Calculated properties

## clean W(110) surface, reaction HfCp2Me2 → Hf(C5H5)2Me* + Me* (HfCp2Me2 = bis(cyclopentadienyl)dimethylhafnium) at a full inhibitor layer of butanethiol (bound by BuSH → C4H9S* + ½ H2; 6.1 per nm²), less one molecule per cell,, 1.48 nm² cell, gas at 10 Pa
transition-state theory on r²SCAN+rVV10 results
remark: not checked against measurements; from a constrained structure, not a true saddle; the reference layer relaxed to a lower form; with estimated vibrations
Arrhenius activation energy at 250 °C, relative to the adsorbed state: 4.29 eV
log10 of the frequency factor for reaction of the adsorbed molecule in s⁻¹ at 250 °C: 10.0
log k (base 10, k in s⁻¹) for the surface reaction from the adsorbed state at 250 °C: -31.3
log10 of the reaction probability per surface collision at 250 °C: -44.6

## clean TiN (100) facet, reaction Ru(chd)(CO)3 → Ru(chd)(CO)2* + CO* (Ru(chd)(CO)3 = tricarbonyl(1,3-cyclohexadiene)ruthenium) at a full inhibitor layer of ethanol (bound by EtOH → C2H5O* + ½ H2; 6.7 per nm²), less one molecule per cell,, 1.78 nm² cell, gas at 10 Pa
transition-state theory on rev-vdW-DF2//r²SCAN+rVV10 results
remark: not checked against measurements; an unconfirmed saddle; with estimated vibrations
Arrhenius activation energy at 250 °C, relative to the adsorbed state: 1.90 eV
log k (base 10, k in s⁻¹) for the surface reaction from the adsorbed state at 250 °C: -6.9
log10(k_−1/s⁻¹) for the reverse step at 250 °C: 8.8
lg(rf / s⁻¹) per site, reverse reaction excluded, T = 250 °C: -16.5

## a-HfO₂ (6.7 OH/nm²), reaction O-H* + ZrCp(NMe2)3 → O-Zr(C5H5)(NMe2)2* + HNMe2 (ZrCp(NMe2)3 = (cyclopentadienyl)tris(dimethylamido)zirconium) at a full inhibitor layer of (dimethylamino)trimethylsilane (bound by SiMe3(NMe2) + H* → SiC3H9* + C2H7N; 2.5 per nm²), less one molecule per cell,, 1.19 nm² cell, gas at 10 Pa
transition-state theory on ωB97M-V//r²SCAN+rVV10 results
remark: not checked against measurements; a higher saddle may lie on the way; an unconfirmed saddle; one patch of a glass that a learned potential made; with estimated vibrations
Arrhenius activation energy at 250 °C, relative to the adsorbed state: 0.56 eV
log k (base 10, k in s⁻¹) for the surface reaction from the adsorbed state at 250 °C: 3.8
log10(k_−1/s⁻¹) for the reverse step at 250 °C: 6.1
log10 of the reaction probability per surface collision at 250 °C: -3.9

## amorphous Si3N4 with 4.3 NH2 and 4.3 NH per nm², carrying the product of N-H* + Ru(cymene)(chd) → N-Ru(cymene)(chd·H)*, reaction Ru(cymene)(chd·H)* + H2 → Ru(chd·H)(H2)* + cymene (with the co-reactant's H-H bond parted), 1.16 nm² cell, gas at 10 Pa
transition-state theory on ωB97M-V//r²SCAN+rVV10 results
remark: not checked against measurements; a lower path may exist; crowded by its periodic images; its edge-sharing tetrahedra may be unusually reactive; one patch of a glass that a learned potential made; the reference surface relaxed to a lower form; the saddle covers only part of the step; the slab has a lower form; the surface rearranged as it relaxed; with estimated vibrations
Arrhenius activation energy at 250 °C, relative to the adsorbed state: 0.83 eV
log k (base 10, k in s⁻¹) for the surface reaction from the adsorbed state at 250 °C: 3.5
log10(k_−1/s⁻¹) for the reverse step at 250 °C: 2.3
log10 of the reaction probability per surface collision at 250 °C: -9.9

## a-SiO₂ (4.1 OH/nm²), reaction O-H* + Co(iPr-amd)2 → O-Co(iPr-amd)* + HiPr-amd (Co(iPr-amd)2 = bis(N,N'-diisopropylacetamidinato)cobalt) at a full inhibitor layer of (dimethylamino)trimethylsilane (bound by SiMe3(NMe2) + H* → SiC3H9* + C2H7N; 2.8 per nm²), less one molecule per cell,, 1.45 nm² cell, gas at 10 Pa
transition-state theory on r²SCAN+rVV10 results
remark: not checked against measurements; one patch of a glass that a learned potential made; the slab has a lower form; with estimated vibrations
Arrhenius activation energy at 250 °C, relative to the adsorbed state: 0.32 eV
log10 of the frequency factor for reaction of the adsorbed molecule in s⁻¹ at 250 °C: 11.0
log k (base 10, k in s⁻¹) for the surface reaction from the adsorbed state at 250 °C: 7.9
log10(k_−1/s⁻¹) for the reverse step at 250 °C: 5.8
Arrhenius-form activation energy for release of the gaseous product from the surface at 250 °C: 1.19 eV
log10 A (s⁻¹) for desorption of the gaseous product at 250 °C: 19.2

## clean Ru(10-10) surface, reaction Ru(EtCp)2 → C14H17Ru* + H* (by C-H scission; Ru(EtCp)2 = bis(ethylcyclopentadienyl)ruthenium), 0.92 nm² cell, gas at 10 Pa
transition-state theory on optB88-vdW//r²SCAN+rVV10 results
remark: r2SCAN+rVV10 missed its lab check on sticking probabilities; crowded by its periodic images; its electronic state is in doubt; r2SCAN+rVV10's magnetism here may be an artefact; the adsorbed molecule has a nearly broken bond
Arrhenius activation energy at 250 °C, relative to the adsorbed state: 0.22 eV
log k (base 10, k in s⁻¹) for the surface reaction from the adsorbed state at 250 °C: 11.1

## a-Al₂O₃ (7.2 OH/nm²), reaction O-H* + AsH3 → O-AsH2* + H2 (with that O pulled off the surface in the product's settled form, so that the unit has no bond to the surface), 1.11 nm² cell, gas at 10 Pa
transition-state theory on ωB97M-V//r²SCAN+rVV10 results
remark: r2SCAN+rVV10 missed its lab check on sticking probabilities; a lower path may exist; one patch of a glass that a learned potential made; the slab has a lower form
Arrhenius activation energy at 250 °C, relative to the adsorbed state: 2.07 eV
log k (base 10, k in s⁻¹) for the surface reaction from the adsorbed state at 250 °C: -8.8
log10 of the reaction probability per surface collision at 250 °C: -21.0

## clean Mo(110) surface, reaction MoO2Cl2 → MoO2Cl2* (between the inhibitors) at a full inhibitor layer of 1-octanethiol (bound by OctSH → C8H17S* + ½ H2; 5.9 per nm²), less one molecule per cell,, 1.54 nm² cell, gas at 10 Pa
transition-state theory on r²SCAN+rVV10 results
remark: not checked against measurements; from a constrained structure, not a true saddle; the reference layer relaxed to a lower form; the top may be a constrained point on the way into the layer; with estimated vibrations
Arrhenius activation energy at 400 °C, relative to the adsorbed state: 0.43 eV
log10 of the frequency factor for reaction of the adsorbed molecule in s⁻¹ at 400 °C: 12.2
log k (base 10, k in s⁻¹) for the surface reaction from the adsorbed state at 400 °C: 9.0
log10(k_−1/s⁻¹) for the reverse step at 400 °C: -8.0
log10 of the reaction probability per surface collision at 400 °C: -2.5

## bare Cu(111), reaction [C6H5FN]* + HfCl4 → Cl* + [C6H5FN]HfCl3 at a full inhibitor layer of FC6H4NH2 (bound by FC6H4NH2 → C6H5NF* + ½ H2; 5.4 per nm²), less one molecule per cell,, 1.48 nm² cell, gas at 10 Pa
transition-state theory on optB88-vdW//r²SCAN+rVV10 results
remark: not checked against measurements; a lower path may exist; from a constrained structure, not a true saddle; the top may be a constrained point on the way into the layer; with estimated vibrations
Arrhenius activation energy at 250 °C, relative to the adsorbed state: 1.57 eV
log k (base 10, k in s⁻¹) for the surface reaction from the adsorbed state at 250 °C: -1.7
log10 of the reaction probability per surface collision at 250 °C: -13.9